{"compound": "Sr3InO", "space_group": "Pm-3m, #221", "method": "DFT-PBEsol", "Voigt-Reuss-Hill Poisson ratio ν_VRH": 0.291, "polycrystalline longitudinal elastic wave velocity vl [km s⁻¹]": 3.830, "speed of sound (shear waves, polycrystal) [km s⁻¹]": 2.078, "θD from the mean sound velocity [K]": 229.2}
{"compound": "Ni6In2C", "space_group": "Fm-3m, #225", "method": "DFT-PBEsol", "Voigt-Reuss-Hill Poisson ratio ν_VRH": 0.363, "polycrystalline longitudinal elastic wave velocity vl [km s⁻¹]": 5.261, "speed of sound (shear waves, polycrystal) [km s⁻¹]": 2.436, "θD from the mean sound velocity [K]": 360.1}
{"compound": "PtS", "space_group": "Fm-3m, #225", "method": "DFT-PBEsol", "Voigt-Reuss-Hill Poisson ratio ν_VRH": 0.407, "polycrystalline longitudinal elastic wave velocity vl [km s⁻¹]": 4.295, "speed of sound (shear waves, polycrystal) [km s⁻¹]": 1.702, "θD from the mean sound velocity [K]": 230.9}
{"compound": "SrReF6", "space_group": "Fm-3m, #225", "method": "DFT-PBEsol", "Voigt-Reuss-Hill Poisson ratio ν_VRH": 0.343}
{"compound": "AgSnBi", "space_group": "F-43m, #216", "method": "DFT-PBEsol", "Voigt-Reuss-Hill Poisson ratio ν_VRH": 0.441}
{"compound": "Ta2Nb3Fe", "space_group": "Cm", "method": "DFT-r2SCAN", "Voigt-Reuss-Hill Poisson ratio ν_VRH": 0.380, "polycrystalline longitudinal elastic wave velocity vl [km s⁻¹]": 4.555, "speed of sound (shear waves, polycrystal) [km s⁻¹]": 2.004, "θD from the mean sound velocity [K]": 262.2}
{"compound": "ZrNiBi", "space_group": "F-43m", "method": "DFT-PBEsol", "Voigt-Reuss-Hill Poisson ratio ν_VRH": 0.328, "polycrystalline longitudinal elastic wave velocity vl [km s⁻¹]": 4.191, "speed of sound (shear waves, polycrystal) [km s⁻¹]": 2.120, "θD from the mean sound velocity [K]": 261.4}
{"compound": "YRu4As12", "space_group": "Im-3, #204", "method": "SevenNet-l3i5 (machine-learned potential)", "Voigt-Reuss-Hill Poisson ratio ν_VRH": 0.386, "polycrystalline longitudinal elastic wave velocity vl [km s⁻¹]": 4.537, "speed of sound (shear waves, polycrystal) [km s⁻¹]": 1.955, "θD from the mean sound velocity [K]": 247.9}
{"compound": "Ni4CuSe8", "space_group": "F-43m, #216", "method": "DFT-PBEsol", "Voigt-Reuss-Hill Poisson ratio ν_VRH": 0.368, "polycrystalline longitudinal elastic wave velocity vl [km s⁻¹]": 3.735, "speed of sound (shear waves, polycrystal) [km s⁻¹]": 1.707, "θD from the mean sound velocity [K]": 216.4}
{"compound": "Sc3SiC", "space_group": "Pm-3m, #221", "method": "HSE12", "Voigt-Reuss-Hill Poisson ratio ν_VRH": 0.170}
{"compound": "Pd3In", "space_group": "Pm-3m, #221", "method": "DFT-PBEsol", "Voigt-Reuss-Hill Poisson ratio ν_VRH": 0.376, "polycrystalline longitudinal elastic wave velocity vl [km s⁻¹]": 4.524, "speed of sound (shear waves, polycrystal) [km s⁻¹]": 2.020, "θD from the mean sound velocity [K]": 271.2}
{"compound": "BaPdGa", "space_group": "P213, #198", "method": "DFT-PBEsol", "Voigt-Reuss-Hill Poisson ratio ν_VRH": 0.411, "polycrystalline longitudinal elastic wave velocity vl [km s⁻¹]": 3.073, "speed of sound (shear waves, polycrystal) [km s⁻¹]": 1.191, "θD from the mean sound velocity [K]": 135.1}
{"compound": "Co2PdAu6", "space_group": "C2/m, #12", "method": "DFT-PBEsol", "Voigt-Reuss-Hill Poisson ratio ν_VRH": 0.392, "polycrystalline longitudinal elastic wave velocity vl [km s⁻¹]": 3.762, "speed of sound (shear waves, polycrystal) [km s⁻¹]": 1.586, "θD from the mean sound velocity [K]": 214.4}
{"compound": "Ni6Zn2C", "space_group": "Fm-3m, #225", "method": "DFT-PBEsol", "Voigt-Reuss-Hill Poisson ratio ν_VRH": 0.319, "polycrystalline longitudinal elastic wave velocity vl [km s⁻¹]": 6.116, "speed of sound (shear waves, polycrystal) [km s⁻¹]": 3.155, "θD from the mean sound velocity [K]": 482.0}
{"compound": "Mo3Sb", "space_group": "Pm-3n", "method": "SevenNet-0 (machine-learned potential)", "Voigt-Reuss-Hill Poisson ratio ν_VRH": 0.369, "polycrystalline longitudinal elastic wave velocity vl [km s⁻¹]": 5.281, "speed of sound (shear waves, polycrystal) [km s⁻¹]": 2.409, "θD from the mean sound velocity [K]": 316.1}
{"compound": "Sc6Al2O", "space_group": "Fm-3m, #225", "method": "DFT-r2SCAN", "Voigt-Reuss-Hill Poisson ratio ν_VRH": 0.248, "polycrystalline longitudinal elastic wave velocity vl [km s⁻¹]": 6.803, "speed of sound (shear waves, polycrystal) [km s⁻¹]": 3.939, "θD from the mean sound velocity [K]": 486.8}
{"compound": "RuCuAl", "space_group": "F-43m, #216", "method": "DFT (LDA)", "Voigt-Reuss-Hill Poisson ratio ν_VRH": 0.453}
{"compound": "MgCu4Bi", "space_group": "F-43m, #216", "method": "DFT-PBEsol", "Voigt-Reuss-Hill Poisson ratio ν_VRH": 0.343}
{"compound": "Cr2Pd2AgAu3", "space_group": "Fmmm, #69", "method": "DFT-r2SCAN", "Voigt-Reuss-Hill Poisson ratio ν_VRH": 0.352, "polycrystalline longitudinal elastic wave velocity vl [km s⁻¹]": 3.950, "speed of sound (shear waves, polycrystal) [km s⁻¹]": 1.890, "θD from the mean sound velocity [K]": 250.2}
{"compound": "CrPd3Pt", "space_group": "Cm, #8", "method": "DFT-r2SCAN", "Voigt-Reuss-Hill Poisson ratio ν_VRH": 0.368, "polycrystalline longitudinal elastic wave velocity vl [km s⁻¹]": 4.482, "speed of sound (shear waves, polycrystal) [km s⁻¹]": 2.046, "θD from the mean sound velocity [K]": 279.3}
{"compound": "UNiPt4", "space_group": "F-43m, #216", "method": "MACE-MPA-0 (machine-learned potential)", "Voigt-Reuss-Hill Poisson ratio ν_VRH": 0.343, "polycrystalline longitudinal elastic wave velocity vl [km s⁻¹]": 4.357, "speed of sound (shear waves, polycrystal) [km s⁻¹]": 2.129, "θD from the mean sound velocity [K]": 275.1}
{"compound": "Co6Fe3Al2In", "space_group": "Immm", "method": "DFT-r2SCAN", "Voigt-Reuss-Hill Poisson ratio ν_VRH": 0.266, "polycrystalline longitudinal elastic wave velocity vl [km s⁻¹]": 6.329, "speed of sound (shear waves, polycrystal) [km s⁻¹]": 3.572, "θD from the mean sound velocity [K]": 517.9}
{"compound": "Nb2CrCo", "space_group": "P4/mmm, #123", "method": "DFT-r2SCAN", "Voigt-Reuss-Hill Poisson ratio ν_VRH": 0.373, "polycrystalline longitudinal elastic wave velocity vl [km s⁻¹]": 5.900, "speed of sound (shear waves, polycrystal) [km s⁻¹]": 2.651, "θD from the mean sound velocity [K]": 366.3}
{"compound": "Pt2Fe3Si2", "space_group": "C2/m, #12", "method": "DFT-PBEsol", "Voigt-Reuss-Hill Poisson ratio ν_VRH": 0.352, "polycrystalline longitudinal elastic wave velocity vl [km s⁻¹]": 5.042, "speed of sound (shear waves, polycrystal) [km s⁻¹]": 2.410, "θD from the mean sound velocity [K]": 348.2}
{"compound": "RhNiGe", "space_group": "F-43m, #216", "method": "DFT-r2SCAN", "Voigt-Reuss-Hill Poisson ratio ν_VRH": 0.358, "polycrystalline longitudinal elastic wave velocity vl [km s⁻¹]": 5.373, "speed of sound (shear waves, polycrystal) [km s⁻¹]": 2.528, "θD from the mean sound velocity [K]": 348.8}
{"compound": "PdTl2Cl6", "space_group": "Fm-3m, #225", "method": "DFT-PBEsol", "Voigt-Reuss-Hill Poisson ratio ν_VRH": 0.305, "polycrystalline longitudinal elastic wave velocity vl [km s⁻¹]": 2.450, "speed of sound (shear waves, polycrystal) [km s⁻¹]": 1.298, "θD from the mean sound velocity [K]": 147.7}
{"compound": "Nb6PtAl", "space_group": "Pm-3, #200", "method": "PET-OMat-S (machine-learned potential)", "Voigt-Reuss-Hill Poisson ratio ν_VRH": 0.333, "polycrystalline longitudinal elastic wave velocity vl [km s⁻¹]": 5.139, "speed of sound (shear waves, polycrystal) [km s⁻¹]": 2.572, "θD from the mean sound velocity [K]": 329.8}
{"compound": "CoIrAl2O8", "space_group": "Immm, #71", "method": "DFT-r2SCAN", "Voigt-Reuss-Hill Poisson ratio ν_VRH": 0.275, "polycrystalline longitudinal elastic wave velocity vl [km s⁻¹]": 8.027, "speed of sound (shear waves, polycrystal) [km s⁻¹]": 4.474, "θD from the mean sound velocity [K]": 705.5}
{"compound": "LaRhGa4Ge2", "space_group": "P4/mmm", "method": "DFT-PBEsol", "remark": "doubtful", "Voigt-Reuss-Hill Poisson ratio ν_VRH": 0.355, "speed of sound (shear waves, polycrystal) [km s⁻¹]": 2.021, "θD from the mean sound velocity [K]": 255.3}
{"compound": "VSnGe", "space_group": "P3212, #153", "method": "DFT-r2SCAN", "Voigt-Reuss-Hill Poisson ratio ν_VRH": 0.231, "polycrystalline longitudinal elastic wave velocity vl [km s⁻¹]": 5.173, "speed of sound (shear waves, polycrystal) [km s⁻¹]": 3.058, "θD from the mean sound velocity [K]": 390.9}
{"compound": "HfFe2Ni3", "space_group": "Imm2, #44", "method": "DFT-r2SCAN", "Voigt-Reuss-Hill Poisson ratio ν_VRH": 0.325, "polycrystalline longitudinal elastic wave velocity vl [km s⁻¹]": 5.168, "speed of sound (shear waves, polycrystal) [km s⁻¹]": 2.629, "θD from the mean sound velocity [K]": 376.3}
{"compound": "SrV2O6", "space_group": "C2/m, #12", "method": "DFT-PBEsol", "remark": "doubtful: two programs disagree under PBEsol", "Voigt-Reuss-Hill Poisson ratio ν_VRH": 0.255, "polycrystalline longitudinal elastic wave velocity vl [km s⁻¹]": 5.860}